Crystal  Symmetry  Case  Theory  Result
hexagonal LaPd₂Ga₃  P6/mmm  -  LDA (VWN)  DOS within ~0.2 eV of E_F 0.411 states/eV per atom
γ-Nb₄N₃  -  -  HSE06  DOS within ~0.2 eV of E_F 0.302 states/eV per atom
cubic MgZrPdAg  F4̄3m  -  r2SCAN  DOS within ~0.2 eV of E_F 0.731 states/eV per atom; ⟨v_F⟩ 4.289 10⁵ m/s; G_VRH 33.04 GPa; Young's modulus E in the Hill approximation 90.51 GPa; C11 146.2 GPa; C12 100.4 GPa
tetragonal Ti₄TaCo₃  P4/mmm  +1.6% uniaxial strain along [110]  r²SCAN+rVV10  DOS within ~0.2 eV of E_F 0.948 states/eV per atom; energy difference ΔE with respect to the unstrained lattice 1.576 meV/atom; longitudinal stress in uniaxial tension (+) or compression (−) 2.517 GPa
Sc2ZrIn  P4/mmm  -2% biaxial strain in the (001) plane  PBEsol  DOS within ~0.2 eV of E_F 0.993 states/eV per atom; ⟨v_F⟩ 2.614 10⁵ m/s; average in-plane stress (σ_xx + σ_yy)/2 (tensile > 0) -1.365 GPa
orthorhombic Nb₄Ni  Fmmm  -  optB86b-vdW  DOS within ~0.2 eV of E_F 1.010 states/eV per atom
Y4AsSbBi2  P2/m  on the lattice of Sc4AsSbBi2  PBEsol  DOS within ~0.2 eV of E_F 0.165 states/eV per atom
trigonal Sb₂Al₂N₃P  P3m1  -  rMS-RPBEl  DOS within ~0.2 eV of E_F 0.343 states/eV per atom